DFT results

monoclinic In2BaP2 in No. 11 by r2SCAN → incompressibility 44 GPa